Calculated properties

According to HSE06 on r2SCAN geometries, an O atom (bonded to 2 In and 1 Ga; 4.00 Å from the defect) at an O vacancy (charge +2; the missing O was bonded to 2 In and 1 Ga; nearest metals In at 2.3 Å, Ga at 2.3 Å, In at 2.4 Å, Ga at 3.2 Å and In at 3.4 Å) in amorphous In-Ga oxide (In:Ga = 3:1) (remark: such values missed their lab check; a learned potential made the glass; includes a lasting rearrangement of the glass) has a quadrupole coupling C_Q of ¹⁷O of 5.54 MHz.
According to HSE06 on r2SCAN geometries, an O atom (neighbours Ga at 1.93 Å (which has 4 O), Zn at 1.99 Å (3 O), Zn at 2.01 Å (4 O), Zn at 2.03 Å (4 O); 2.59 Å from the defect) at an O vacancy holding one H (charge -1; as H on metal; the missing O was bonded to 2 In and 2 Zn; nearest metals Zn at 1.9 Å, In at 2.1 Å, Zn at 2.7 Å, In at 3.0 Å and Ga at 3.2 Å) in amorphous oxide with a metal composition of In:Ga:Zn = 1:1:2 (remark: such values missed their lab check; a learned potential made the glass; metals trap two of the electrons, and in HSE06 such forms are almost never as stable as charge +1) has a quadrupole coupling C_Q of ¹⁷O of 2.23 MHz and a field-gradient asymmetry η of 0.51.
According to LAK on r2SCAN geometries, an O atom (bonded to 1 In and 2 Ga at 1.86 to 2.20 Å) (the higher in coupling of 2 such) in amorphous In-Ga-O with In:Ga = 1:5 (defect-free, melt-quenched sample 8) (remark: such values missed their lab check; a learned potential made the glass) has a quadrupole coupling C_Q of ¹⁷O of 4.61 MHz.
According to DFT (r2SCAN), an O atom (bonded to 1 In, 1 Ga and 1 Zn; 2.68 Å from the defect) at interstitial H (charge -1; as a hydroxyl; nearest metals Ga at 2.6 Å, Ga at 2.7 Å, In at 2.7 Å, In at 2.8 Å and In at 3.2 Å) in amorphous In-Ga-Zn oxide (In:Ga:Zn = 3:1:1) (remark: such values missed their lab check; a learned potential made the glass; metals trap two of the electrons, and in HSE06 such forms are almost never as stable as charge +1) has a quadrupole coupling C_Q of ¹⁷O of 4.50 MHz and a field-gradient asymmetry η of 0.75.
According to HSE06 on r2SCAN geometries, an O atom (bonded to 3 Ga; 3.02 Å from the defect) at an O vacancy with two H 2.7 and 4.2 Å away (charge +2; as one H on metal and a hydroxyl; the missing O was bonded to 3 Ga; the metals nearest to the vacant site are Ga at 2.0 Å, Ga at 2.1 Å, Ga at 2.4 Å, Ga at 2.8 Å and Ga at 3.4 Å) in amorphous Ga-Zn-O with Ga:Zn = 5:1 (remark: such values missed their lab check; a learned potential made the glass) has a quadrupole coupling C_Q of ¹⁷O of 4.60 MHz.
According to HSE06 on r2SCAN geometries, an O atom (bonded to 1 In and 3 Zn; 2.71 Å from the defect) at an O vacancy holding two H (charge 0; as two H on metals; the missing O was bonded to 1 In and 2 Zn; nearest metals Zn at 2.0 Å, In at 2.1 Å, Zn at 2.3 Å, In at 3.4 Å and In at 3.4 Å) in amorphous In-Zn oxide (In:Zn = 2:1) (remark: such values missed their lab check; a learned potential made the glass) has a quadrupole coupling C_Q of ¹⁷O of -1.39 MHz.
According to LAK on r2SCAN geometries, an O atom (bonded to 4 Zn; 3.98 Å from the defect) at an O vacancy holding two H (charge +2; as one H on metal and a hydroxyl; the missing O was bonded to 1 Ga and 3 Zn; nearest metals Ga at 1.8 Å, Zn at 1.9 Å, Zn at 2.5 Å, Ga at 3.2 Å and Zn at 3.2 Å) in amorphous Ga-Zn-O with Ga:Zn = 1:5 (remark: such values missed their lab check; a learned potential made the glass; the sign means little, as η is near 1) has a quadrupole coupling C_Q of ¹⁷O of 0.63 MHz.
At the r2SCAN with semicore states level, an O atom (bonded to 3 In at 2.08 to 2.26 Å) in amorphous oxide with a metal composition of In:Ga:Zn = 3:2:1 (defect-free, melt-quenched sample 7) (remark: such values missed their lab check; a learned potential made the glass) shows a quadrupole coupling C_Q of ¹⁷O of 5.64 MHz.
According to DFT (r2SCAN), an O atom (bonded to 1 In, 2 Ga and 1 Zn; 2.96 Å from the defect) at an O vacancy (charge 0; the missing O was bonded to 1 In and 2 Ga; nearest metals Ga at 1.7 Å, Ga at 1.8 Å, In at 2.6 Å, In at 3.2 Å and Zn at 3.5 Å) in amorphous oxide with a metal composition of In:Ga:Zn = 2:3:1 (remark: such values missed their lab check; a learned potential made the glass) has a quadrupole coupling C_Q of ¹⁷O of 3.07 MHz and a field-gradient asymmetry η of 0.64.
According to LAK on r2SCAN geometries, an O atom (bonded to 1 Ga and 2 Zn at 1.82 to 1.94 Å) in amorphous oxide with a metal composition of In:Ga:Zn = 5:1:6 (defect-free, melt-quenched sample 5) (remark: such values missed their lab check; a learned potential made the glass) has a quadrupole coupling C_Q of ¹⁷O of 4.85 MHz.
At the HSE06 on r2SCAN geometries level, an O atom (bonded to 2 In and 2 Zn; 3.47 Å from the defect) at interstitial H (charge +1; as a hydroxyl; nearest metals Zn at 2.5 Å, Zn at 2.5 Å, Zn at 2.5 Å, In at 2.7 Å and In at 2.8 Å) in amorphous In-Zn-O with In:Zn = 1:1 (remark: such values missed their lab check; a learned potential made the glass; includes a lasting rearrangement of the glass) shows a quadrupole coupling C_Q of ¹⁷O of 1.85 MHz.
According to LAK on r2SCAN geometries, an O atom (bonded to 3 Ga; 3.63 Å from the defect) at interstitial H (charge -1; as a hydroxyl; nearest metals Ga at 2.4 Å, Ga at 2.6 Å, Ga at 2.8 Å, Ga at 2.8 Å and Ga at 2.9 Å) in Ga2O3 in the amorphous phase (remark: such values missed their lab check; a learned potential made the glass; metals trap two of the electrons) has a quadrupole coupling C_Q of ¹⁷O of 5.23 MHz.